transition-state theory on optB88-vdW//r2SCAN+rVV10 gives the reaction Ru(PhEt)(Et-chd) → Ru(PhEt)* + Et-chd (with further changes of bonds; Ru(PhEt)(Et-chd) = (1-ethyl-1,4-cyclohexadiene)(ethylbenzene)ruthenium) on α-cristobalite SiO₂(101) slab with 4.9 Si-H terminations per nm² of surface (1.63 nm² supercell, gas pressure 10 Pa) (remark: r2SCAN+rVV10 missed its lab check on sticking probabilities; a lower path may exist; an upper limit; from a constrained structure, not a true saddle; other bonds change too; with estimated vibrations) a log10 of the net rate per site in s⁻¹ at 150 °C, ignoring competing reactions of -9.0, a log10 of the net rate per site in s⁻¹ at 250 °C, ignoring competing reactions of -7.4, a log10 of the net rate per site in s⁻¹ at 350 °C, ignoring competing reactions of -6.3 and a log10 of the net rate per site in s⁻¹ at 450 °C, ignoring competing reactions of -5.4.
transition-state theory on rev-vdW-DF2//r2SCAN+rVV10 predicts that the reaction MoCl5 → MoCl4* + Cl* at a full inhibitor layer of pinacolborane (bound by HBpin → BC6H12O2* + ½ H2; 2.6 per nm²) on Mo(110) (clean surface) (1.54 nm² supercell, gas pressure 10 Pa) (remark: not checked against measurements; each molecule is taken to wait as the bound ion; from a constrained structure, not a true saddle; other bonds change too; the adsorbed precursor is ionized, so this holds only at about one per cell; the top may be a constrained point on the way into the layer; with estimated vibrations) has a log10 of the net rate per site in s⁻¹ at 250 °C, ignoring competing reactions of -5.4, a log10 of the net rate per site in s⁻¹ at 400 °C, ignoring competing reactions of -1.8 and a log10 of the net rate per site in s⁻¹ at 550 °C, ignoring competing reactions of -1.3.
transition-state theory on r2SCAN+rVV10 gives the reaction AlEt3 → AlEt2* + Et* (AlEt3 = triethylaluminium) at a full inhibitor layer of butanethiol (bound by BuSH → C4H9S* + ½ H2; 5.7 per nm²) on Ru(0001) (clean surface) (1.57 nm² supercell, gas pressure 10 Pa) (remark: not checked against measurements; from a constrained structure, not a true saddle; the final products' energy is unknown; the inhibitors move aside, over an unknown barrier; with estimated vibrations) a log10 of the net rate per site in s⁻¹ at 150 °C, ignoring competing reactions of -37.3, a log10 of the net rate per site in s⁻¹ at 250 °C, ignoring competing reactions of -30.7 and a log10 of the net rate per site in s⁻¹ at 350 °C, ignoring competing reactions of -26.2.
transition-state theory on rev-vdW-DF2//r2SCAN+rVV10 predicts that the reaction C6H11O* + H* → C6H12O at a full inhibitor layer of 3-hexyne (bound by hexyne + H* → C6H11*; 2.7 per nm²) on amorphous WO3 with 4.1 OH per nm² (a model of tungsten's native oxide) (1.46 nm² cell) (remark: r2SCAN+rVV10 missed its lab check on layers' densities and losses; one patch of a glass that a learned potential made; the loss may only thin the layer) has a log10 of the net rate per site in s⁻¹ at 150 °C, ignoring competing reactions of -6.7, a log10 of the net rate per site in s⁻¹ at 250 °C, ignoring competing reactions of -3.0, a log10 of the net rate per site in s⁻¹ at 350 °C, ignoring competing reactions of -0.5 and a log10 of the net rate per site in s⁻¹ at 450 °C, ignoring competing reactions of 1.3.
transition-state theory on ωB97M-V//r2SCAN+rVV10 gives the reaction Ru(PhEt)(Et-chd·H)* + H2 → Ru(Et-chd·H)(H2)* + PhEt (with further changes of bonds) on β-Si3N4(0001) with 6.0 OH and 6.0 NH per nm², carrying the product of O-H* + Ru(PhEt)(Et-chd) → O-Ru(PhEt)(Et-chd·H)* (1.50 nm² supercell, gas pressure 10 Pa) (remark: not checked against measurements; a lower path may exist; from a constrained structure, not a true saddle; other bonds change too; the ligand could probably leave far faster unaided; the slab has a lower form; with estimated vibrations) a log10 of the net rate per site in s⁻¹ at 150 °C, ignoring competing reactions of -10.7, a log10 of the net rate per site in s⁻¹ at 250 °C, ignoring competing reactions of -8.1, a log10 of the net rate per site in s⁻¹ at 350 °C, ignoring competing reactions of -6.3 and a log10 of the net rate per site in s⁻¹ at 450 °C, ignoring competing reactions of -5.0.
transition-state theory on HSE06-D3(BJ)//r2SCAN+rVV10 gives the reaction HfCp2Me2 → Hf(C5H5)2Me* + Me* (HfCp2Me2 = bis(cyclopentadienyl)dimethylhafnium) on wurtzite-structure (B4) CoO(0001) with 5.7 bridging OH per nm², standing in for the native oxide of cobalt (1.40 nm² supercell, gas pressure 10 Pa) (remark: r2SCAN+rVV10 missed its lab check on sticking probabilities; a lower path may exist; the product can fall back, so it assumes a further step that takes 1 s) a log10 of the net rate per site in s⁻¹ at 150 °C, ignoring competing reactions of 0.6, a log10 of the net rate per site in s⁻¹ at 250 °C, ignoring competing reactions of -0.3, a log10 of the net rate per site in s⁻¹ at 350 °C, ignoring competing reactions of -2.2 and a log10 of the net rate per site in s⁻¹ at 450 °C, ignoring competing reactions of -3.9.
transition-state theory on rev-vdW-DF2//r2SCAN+rVV10 gives the reaction aniline → NHPh* + H* (by N-H scission) on Ge(100)-(2×1), with one H on each dimer atom (1.28 nm² cell, gas at 10 Pa) (remark: this method missed its lab check on sticking probabilities; the product can fall back, so it assumes a further step that takes 1 s) a log10 of the net rate per site in s⁻¹ at 150 °C, ignoring competing reactions of -14.3, a log10 of the net rate per site in s⁻¹ at 250 °C, ignoring competing reactions of -14.2, a log10 of the net rate per site in s⁻¹ at 350 °C, ignoring competing reactions of -14.0 and a log10 of the net rate per site in s⁻¹ at 450 °C, ignoring competing reactions of -14.0.
transition-state theory on optB88-vdW//r2SCAN+rVV10 predicts that the reaction O-H* + GaMe3 → O-GaMe2* + CH4 (GaMe3 = trimethylgallium) at a full inhibitor layer of (dimethylamino)trimethylsilane (bound by SiMe3(NMe2) + H* → SiC3H9* + C2H7N; 2.5 per nm²) on OH-terminated amorphous HfO₂ (6.7 OH nm⁻²) (1.19 nm² supercell, gas pressure 10 Pa) (remark: not checked against measurements; one patch of a glass that a learned potential made; with estimated vibrations) has a log10 of the net rate per site in s⁻¹ at 150 °C, ignoring competing reactions of -1.5, a log10 of the net rate per site in s⁻¹ at 250 °C, ignoring competing reactions of -1.9 and a log10 of the net rate per site in s⁻¹ at 350 °C, ignoring competing reactions of -2.1.